DFT results

A (001) film of Mn3P (about 9 Å thick, with V for the outermost Mn) was studied in DFT-PBEsol (remark: doubtful), where its mean nearest-neighbour distance equals 2.274 Å, its out-of-plane distance between the outermost atoms equals 7.460 Å and its separation between a replacement atom and the closest atom in the rest of the thin film equals 2.358 Å. the (100) Ca₂MgSe₃ surface (Immm, #71) (4.0-Å-thick slab) was studied in DFT-HSE06, where its mean nearest-neighbour distance equals 2.606 Å, its slab thickness between the outermost nuclei equals 2.967 Å and its minimum nearest-neighbour distance equals 2.502 Å. Within DFT-r2SCAN, the (101̄0) FePt₆V₂ surface (P6̄2m, #189) (6.4-Å-thick slab) (remark: not the ground state) is found to have a mean nearest-neighbour distance of 2.597 Å, a slab thickness between the outermost nuclei of 4.700 Å and a minimum nearest-neighbour distance of 2.532 Å. the (001) NiSbTe surface (P2₁3, #198) (9.4-Å-thick slab) was studied in DFT-r2SCAN, where its mean nearest-neighbour distance equals 2.545 Å, its slab thickness between the outermost nuclei equals 7.899 Å and its minimum nearest-neighbour distance equals 2.522 Å. the (100) F₇Lu₂Tl surface (Cmmm, #65) (13.7-Å-thick slab) was studied in DFT-HSE06, where its mean nearest-neighbour distance equals 2.233 Å, its slab thickness between the outermost nuclei equals 13.21 Å and its minimum nearest-neighbour distance equals 2.073 Å. Within DFT-r2SCAN, the (101) Pd₅Rh surface (P4/mmm, #123) (5.3-Å-thick slab) is found to have a mean nearest-neighbour distance of 2.625 Å, a slab thickness between the outermost nuclei of 4.537 Å and a minimum nearest-neighbour distance of 2.441 Å. Within DFT-PBEsol, the (112̄0) CoNi₃ surface (P6̄m2, #187) (6.1-Å-thick slab) is found to have a mean nearest-neighbour distance of 2.365 Å, a slab thickness between the outermost nuclei of 4.716 Å and a minimum nearest-neighbour distance of 2.343 Å. A (110) film of FrTlCl3 (about 8 Å thick, with Br for the outermost Cl) was studied in DFT-PBEsol, where its mean nearest-neighbour distance equals 2.848 Å, its out-of-plane distance between the outermost atoms equals 7.203 Å and its separation between a replacement atom and the closest atom in the rest of the thin film equals 2.640 Å. The (10-10) surface of TaAgS2 (P63/mmc) (11.4 Å film) was studied in DFT-r2SCAN, where its mean nearest-neighbour distance equals 2.424 Å, its slab thickness between the outermost nuclei equals 9.865 Å and its minimum nearest-neighbour distance equals 2.392 Å. the (100) AuRbSe surface (Cmcm, #63) (6.8-Å-thick slab) was studied in DFT-HSE06, where its mean nearest-neighbour distance equals 2.763 Å, its slab thickness between the outermost nuclei equals 3.713 Å and its minimum nearest-neighbour distance equals 2.442 Å. The (110) surface of HfPd2Ag (P4/mmm) (7.2 Å film) was studied in DFT-r2SCAN, where its mean nearest-neighbour distance equals 2.737 Å, its slab thickness between the outermost nuclei equals 4.937 Å and its minimum nearest-neighbour distance equals 2.691 Å. Within DFT-r2SCAN, the (100) surface of CaZn3Ge2 (C2/m) (21.5 Å film) is found to have a mean nearest-neighbour distance of 2.616 Å, a slab thickness between the outermost nuclei of 20.60 Å and a minimum nearest-neighbour distance of 2.478 Å. Within DFT-PBEsol, the (100) surface of Fe3PtNi2 (Pmma) (7.3 Å film) is found to have a mean nearest-neighbour distance of 2.448 Å, a slab thickness between the outermost nuclei of 5.605 Å and a minimum nearest-neighbour distance of 2.387 Å. Within DFT-PBEsol, the (110) surface of Fe5Al4Si (P4/mmm) (4.0 Å film) is found to have a mean nearest-neighbour distance of 2.465 Å, a slab thickness between the outermost nuclei of 2.832 Å and a minimum nearest-neighbour distance of 2.387 Å. Within DFT-PBEsol, the (110) CoRhRu surface (I4mm, #107) (9.3-Å-thick slab) (remark: doubtful) is found to have a mean nearest-neighbour distance of 2.464 Å, a slab thickness between the outermost nuclei of 7.387 Å and a minimum nearest-neighbour distance of 2.406 Å. Within DFT-r2SCAN, the (100) surface of Sc5Sb4S (I4/mmm) (6.0 Å film) is found to have a mean nearest-neighbour distance of 2.788 Å, a slab thickness between the outermost nuclei of 4.531 Å and a minimum nearest-neighbour distance of 2.619 Å.